ilmenite-type ZnTiO3 (space group R-3), Se substituting for Ti, 1 in 8 / r2SCAN / substitution energy: 8.9 eV
monoclinic WIrRh (010) surface (space group No. 11), 6.5 Å film / r2SCAN / density of states within about 0.2 eV of the Fermi level: 1.121 states/eV per atom
rhombohedral ScBi2InO6 (space group No. 146), Pb on the Bi site (site 2 of 2), 1 in 8 / LDA / theoretical widest gap near the Fermi level: 2.282 eV / theoretical gap between filled and empty levels: 0.240 eV
tetragonal MgNiSi (space group No. 129) / PBEsol+DMFT / theoretical band gap: 0.0 eV
trigonal K2Hg2AsSb (space group No. 156), neutral K self-interstitial, 24-atom cell, from the pure elements / PET-OMAD-S (machine-learned potential) / formation energy: 0.2 eV
tetragonal hafnium monosulfide (110) surface (space group No. 109), 17.9 Å film / HSE06 / theoretical band gap: 0.3 eV
hexagonal Ta2IrAl3 (10-10) surface (space group No. 194), 8.9 Å film / r2SCAN / mean distance to the nearest neighbour: 2.595 Å / distance between the film's outermost nuclei: 7.651 Å / shortest distance between two atoms: 2.435 Å
tetragonal Nb4N5 (100) surface (space group No. 87), 3.4 Å film / r2SCAN / density of states within about 0.2 eV of the Fermi level: 0.286 states/eV per atom
In4Se3S2 (space group C2/m) / WC / density of states within about 0.4 eV of the Fermi level: 0.246 states/eV per atom
Mo2GaC MAX phase, As on the Ga site, 1 in 8 / HSE06 / density of states within about 0.4 eV of the Fermi level: 0.393 states/eV per atom
cubic Hf4BN3 (space group No. 221), neutral N self-interstitial, 32-atom cell / PBEsol / density of states within about 0.4 eV of the Fermi level: 0.247 states/eV per atom
Sr2Au4AgSn3 (space group P-4m2), neutral Sr-on-Sn antisite (5-fold site), 30-atom cell / PBEsol / density of states within about 0.4 eV of the Fermi level: 0.379 states/eV per atom
tetragonal CdHg2S3 (space group No. 119), neutral S vacancy (next to 2 Cd and 2 Hg), 30-atom cell / r²SCANh / theoretical widest gap near the Fermi level: 1.555 eV / theoretical gap between filled and empty levels: 1.555 eV
AgSeO3 (space group P-1), sheet, 1 layer / HSE12s (remark: doubtful: this k-mesh is coarse for a metal) / ionization potential: 7.4 eV
hexagonal Mg4Zn3 (0001) surface (space group No. 176), 9.2 Å film / PET-OMat-S (machine-learned potential) / surface energy: 0.5 J/m2
trigonal Mg3Zn3S4Te2 (space group No. 156), neutral Te vacancy (next to 4 Mg), 36-atom cell, from the pure elements / r²SCAN+rVV10 (remark: doubtful: it includes the strain energy of another functional's geometry) / formation energy: 2.6 eV
In2GaP3 (space group C2/m) / r²SCAN+D4+SOC / density of states within about 0.4 eV of the Fermi level: 0.462 states/eV per atom
Fe2Pt2Cu3Ni3 (space group Pm) / PBEsol / density: 11.95 g/cm³ / mean distance to the nearest neighbour: 2.481 Å / lattice constant a: 4.506 Å / lattice constant b: 2.611 Å / lattice constant c: 10.37 Å / β of the conventional cell: 98.38 °
tetragonal Zr2HF (space group No. 115) / LDA (remark: doubtful: it includes the strain energy of another functional's geometry) / energy of mixing from ZrH and ZrF in the P42/mmc structure: -49.37 meV/atom
tetragonal Al2SSe2 (space group No. 109), Cl on the S site, 1 in 6 / r2SCAN (remark: doubtful) / net spin moment of the cell: 0.333 μB / largest spin moment on one atom: 0.054 μB
orthorhombic CoCuInBi (space group No. 26) / PET-OMat-S (machine-learned potential) / lowest optical phonon at the zone centre (negative if imaginary): 59.93 cm⁻¹
tetragonal Ga2S2Te (space group No. 109), Cl on the Te site, 1 in 6 / r2SCAN / net spin moment of the cell: 1 μB / largest spin moment on one atom: 0.143 μB
hexagonal uranium sesquinitride (10-11) surface, 8.3 Å film / PBEsol+SOC / magnetic moment: 0.5 μB/atom
hexagonal Ta2AgAl3 (10-10) surface (space group No. 194), 13.4 Å film / r2SCAN / surface energy: 2.2 J/m2